Calculated properties

V2WRh (space group P4/mmm), (110) surface, 4.3 Å film | r2SCAN meta-GGA | DOS within ~0.2 eV of E<sub>F</sub> 0.893 states/eV per atom
VMoFe2 (space group P4/mmm), (110) surface, 3.9 Å film | DFT (PBEsol) (remark: doubtful) | DOS within ~0.2 eV of E<sub>F</sub> 1.134 states/eV per atom | DOS spin polarization near E<sub>F</sub> -22.08 % | largest local magnetic moment (spin contribution) 1.174 μ_B
monoclinic CuNiO<sub>2</sub> (space group C2/m, #12), (1 0 0) surface plane, 4.8 Å slab | DFT (PBEsol) | DOS within ~0.2 eV of E<sub>F</sub> 0.544 states/eV per atom | DOS spin polarization near E<sub>F</sub> -21.02 % | largest local magnetic moment (spin contribution) 1.164 μ_B
ZrNiGe (space group Pnma), (100) surface, 9.8 Å film | GAM | DOS within ~0.2 eV of E<sub>F</sub> 0.695 states/eV per atom
cubic Cs<sub>2</sub>TaI<sub>6</sub> (space group Fm-3m, #225) | DFT-LDA | DOS within ~0.2 eV of E<sub>F</sub> 1.023 states/eV per atom
rhombohedral Pt<sub>3</sub>Zn<sub>2</sub> (space group R-3m, #166) | DFT (PBEsol) | DOS within ~0.2 eV of E<sub>F</sub> 0.525 states/eV per atom
Au<sub>5</sub>Ag, (10-10) slab, thickness ≈ 9 Å, indexed as {11-20} in the underlying hexagonal cell, Ni substituted for the outermost Au | optPBE-vdW | DOS within ~0.2 eV of E<sub>F</sub> 1.128 states/eV per atom | DOS spin polarization near E<sub>F</sub> -56.70 % | largest local magnetic moment (spin contribution) 0.565 μ_B
CaY3Zr2N6 (space group C2/m), (100) surface, 7.1 Å film | DFT (PBEsol) | DOS within ~0.2 eV of E<sub>F</sub> 0.165 states/eV per atom
tetragonal Ta<sub>4</sub>Nb<sub>4</sub>Mo (space group I4/mmm, #139), (1 1 0) surface plane, 13.8 Å slab | DFT (PBEsol) | DOS within ~0.2 eV of E<sub>F</sub> 1.212 states/eV per atom
tetragonal YHf<sub>4</sub>Co<sub>5</sub> (space group P4/mmm, #123), (1 0 1) surface plane, 9.2 Å slab | r2SCAN meta-GGA | DOS within ~0.2 eV of E<sub>F</sub> 0.416 states/eV per atom | DOS spin polarization near E<sub>F</sub> 38.07 % | largest local magnetic moment (spin contribution) 1.510 μ_B
orthorhombic Mn<sub>5</sub>Co (space group Cmmm, #65), (1 0 0) surface plane, 3.5 Å slab | DFT (PBEsol) | DOS within ~0.2 eV of E<sub>F</sub> 1.137 states/eV per atom | DOS spin polarization near E<sub>F</sub> 10.21 % | largest local magnetic moment (spin contribution) 3.671 μ_B
La3ZnIn2 (space group P4/mmm), (101) surface, 10.8 Å film | HSE06 hybrid DFT | DOS within ~0.2 eV of E<sub>F</sub> 0.696 states/eV per atom
Ir2NiO6 (space group P42/mnm), (001) surface, 13.9 Å film | DFT-LDA | DOS within ~0.2 eV of E<sub>F</sub> 0.734 states/eV per atom | DOS spin polarization near E<sub>F</sub> -5.32 % | largest local magnetic moment (spin contribution) 1.105 μ_B
tetragonal PdNi<sub>2</sub>Al<sub>3</sub> (space group P4/mmm, #123), (1 0 1) surface plane, 8.3 Å slab | HSE06 hybrid DFT | DOS within ~0.2 eV of E<sub>F</sub> 0.438 states/eV per atom
tetragonal VIr<sub>2</sub> (space group I4<sub>1</sub>/amd, #141), (0 0 1) surface plane, 11.5 Å slab | DFT-LDA | DOS within ~0.2 eV of E<sub>F</sub> 1.109 states/eV per atom | largest local magnetic moment (spin contribution) 0.001 μ_B
MgNi<sub>5</sub>, (010) slab, ca. 11 Å thick, outermost nickel exchanged for platinum | DFT (PBEsol) | DOS within ~0.2 eV of E<sub>F</sub> 1.115 states/eV per atom | DOS spin polarization near E<sub>F</sub> -49.49 % | largest local magnetic moment (spin contribution) 0.515 μ_B
rhombohedral La<sub>2</sub>PTe (space group R3m, #160), (11-20) surface plane, 4.2 Å slab | DFT (PBEsol) | DOS within ~0.2 eV of E<sub>F</sub> 0.748 states/eV per atom
orthorhombic Zr<sub>3</sub>N<sub>2</sub> (space group Immm, #71), (0 1 0) surface plane, 9.0 Å slab | DFT (PBEsol) | DOS within ~0.2 eV of E<sub>F</sub> 0.392 states/eV per atom
monoclinic Hf<sub>2</sub>S<sub>3</sub> (space group C2/m, #12), (0 1 0) surface plane, 21.2 Å slab | r2SCAN meta-GGA | DOS within ~0.2 eV of E<sub>F</sub> 0.327 states/eV per atom
CoPt, (10-10) slab, ca. 9 Å thick, outermost platinum exchanged for aluminum | DFT (PBEsol) | DOS within ~0.2 eV of E<sub>F</sub> 0.966 states/eV per atom | DOS spin polarization near E<sub>F</sub> -48.85 % | largest local magnetic moment (spin contribution) 1.868 μ_B
Y3CoTe (space group P21/m), (110) surface, 10.4 Å film | HSE06 hybrid DFT | DOS within ~0.2 eV of E<sub>F</sub> 0.665 states/eV per atom
trigonal Fr<sub>2</sub>BiF<sub>6</sub> (space group P-3m1, #164), (10-11) surface plane, 7.6 Å slab | r²SCAN+SOC (remark: doubtful: the average over energy may be far from the value at the Fermi level itself, and can even change the other way) | DOS within ~0.2 eV of E<sub>F</sub> 0.575 states/eV per atom
rhombohedral nickel subselenide (space group R32, #155), (10-10) surface plane, 6.9 Å slab | r²SCAN+rVV10 | DOS within ~0.2 eV of E<sub>F</sub> 0.743 states/eV per atom
tetragonal Sc<sub>4</sub>Bi<sub>2</sub>O (space group I4/mmm, #139) | DFT (PBEsol) | DOS within ~0.2 eV of E<sub>F</sub> 0.794 states/eV per atom | G<sub>VRH</sub> 29.92 GPa | Hill-averaged Young's modulus 80.67 GPa | elastic stiffness constant C<sub>11</sub> 153.5 GPa | elastic stiffness constant C<sub>12</sub> 55.89 GPa | elastic stiffness constant C<sub>13</sub> 64.42 GPa